isolated neutral H–Os diatomic system, lowest state found, referenced to the free atoms
functional: scalar-relativistic LDA
remark: not checked against measurements
interaction energy (0.07 Å apart): 8261.0 eV
interaction energy (0.1 Å apart): 4703.6 eV
interaction energy (0.125 Å apart): 3218.9 eV
interaction energy (0.15 Å apart): 2303.4 eV
interaction energy (0.2 Å apart): 1279.6 eV
interaction energy (0.25 Å apart): 777.3 eV

HCl on H-terminated Si(110), all top-layer Si dangling bonds capped by H, intact molecule, surface coverage 0.80 nm^-2
functional: r2SCAN+rVV10
deformation energy of the surface: 0.00 eV
deformation energy of the adsorbate: 0.00 eV
interaction energy of the deformed adsorbate and surface: -0.14 eV
nonlocal dispersion term of the adsorption energy: -0.07 eV
zero-point energy change on adsorption: 0.02 eV
highest harmonic wavenumber of the adsorbate: 2829 cm-1

gas-phase reaction WO(OiPr)4 → WO(OiPr)3 + OiPr
functional: a collision-limit estimate on PBE0-D3(BJ)
remark: not checked against measurements
log10 of an upper bound on the high-pressure rate constant in s⁻¹ (200 °C): -18.8
log10 of an upper bound on the high-pressure rate constant in s⁻¹ (300 °C): -11.8
log10 of an upper bound on the high-pressure rate constant in s⁻¹ (400 °C): -6.9

CuInP2S6-type monolayer of CuInP2S6 in its polar form, the polar form is taken with its dipole pointing up, doped by two symmetric gates, carriers at 300 K, atoms held fixed, steps are vacuum above minus below, each extrapolated to the plane midway between the outermost atoms
functional: r2SCAN+rVV10
remark: not checked against measurements
electrostatic potential step with 10×10¹³ holes per cm²: 549.0 mV
electrostatic potential step with 3×10¹³ holes per cm²: 528.2 mV
electrostatic potential step with 1×10¹³ holes per cm²: 506.0 mV
electrostatic potential step with no carriers: 484.7 mV
electrostatic potential step with 1×10¹³ electrons per cm²: 475.0 mV
electrostatic potential step with 3×10¹³ electrons per cm²: 456.0 mV